{"compound": "InAl2BAs4", "space_group": "P3m1", "method": "r²SCAN", "frequency of the lowest Γ-point optical mode (negative values denote imaginary frequencies) [1/cm]": 45.08}
{"compound": "monoclinic ZnBa2NAs", "space_group": "P21/m", "method": "PET-OMat-S (machine-learned potential)", "frequency of the lowest Γ-point optical mode (negative values denote imaginary frequencies) [1/cm]": 54.02, "average κ_L at 300 K [W/m·K]": 1.869, "mean phonon thermal conductivity κ_ph at 300 K, excluding phonon-isotope scattering [W/m·K]": 1.879}
{"compound": "monoclinic thallium sodium cadmium oxide TlNaCdO2", "space_group": "C2/m", "method": "B3LYP", "frequency of the lowest Γ-point optical mode (negative values denote imaginary frequencies) [1/cm]": 20.96}
{"compound": "orthorhombic VK3S2Se2", "space_group": "Cmm2", "method": "GGA-PBEsol", "frequency of the lowest Γ-point optical mode (negative values denote imaginary frequencies) [1/cm]": 27.29, "average high-frequency dielectric constant": 2.168, "directionally averaged long-wavelength refractive index": 1.472}
{"compound": "orthorhombic MoTi2Ge2Si4", "space_group": "C222", "method": "GGA-PBEsol", "frequency of the lowest Γ-point optical mode (negative values denote imaginary frequencies) [1/cm]": 126.0, "λ_e-ph": 0.236, "electron mean free path at 300 K [nm]": 13.35}
{"compound": "trigonal Fe2CoIr6 intermetallic", "space_group": "P-31m", "system": "+4.5% (0001) biaxial strain, out-of-plane dimension fixed", "method": "GGA-PBEsol", "frequency of the lowest Γ-point optical mode (negative values denote imaginary frequencies) [1/cm]": 62.24}
{"compound": "BaSr2ZrAl2O9", "space_group": "P-3m1", "system": "-1% biaxial strain in the (0001) plane", "method": "GGA-PBEsol", "frequency of the lowest Γ-point optical mode (negative values denote imaginary frequencies) [1/cm]": 102.5}
{"compound": "tetragonal In2SeBr4", "space_group": "I4/mmm", "method": "HSE", "frequency of the lowest Γ-point optical mode (negative values denote imaginary frequencies) [1/cm]": 18.58}